At the PBEsol level, Sc2Gd2O (space group P4/mmm, no. 123) (external pressure of 8 GPa) shows a volume of 19.2 A^3/atom.

At the SCAN level, Sc3GaAl2N6 (space group Cm) (-1.6% uniaxial strain along [001]) shows a volume of 12.0 A^3/atom.